DFT results

* a-InGaZnO4 obtained at a quenching rate of 3 K ps⁻¹, Zn atom (bonded to 4 O; 2.74 Å from the defect) at an O vacancy holding two H (charge +2; as one H on metal and a hydroxyl; the missing O was bonded to 3 In and 1 Zn; nearest metals In at 2.1 Å, In at 2.1 Å, In at 2.6 Å, Zn at 2.7 Å and Ga at 3.2 Å): HSE06 on r2SCAN geometries (remark: such values missed their lab check; a learned potential made the glass) quadrupole coupling C_Q of ⁶⁷Zn 19.3 MHz